{"compound": "trigonal MgCdCu2O4", "space_group": "P3m1", "method": "SevenNet-0 (machine-learned potential)", "elastic modulus C44 [GPa]": 23.56}
{"compound": "trigonal Zn6SSe4Te", "space_group": "P3m1", "method": "MACE-MPA-0 (machine-learned potential)", "elastic modulus C44 [GPa]": 20.17, "Poisson's ratio (Voigt–Reuss–Hill average)": 0.310, "polycrystalline P-wave velocity [km/s]": 4.177, "polycrystalline transverse sound velocity [km/s]": 2.190, "θ_D from elastic constants [K]": 252.4}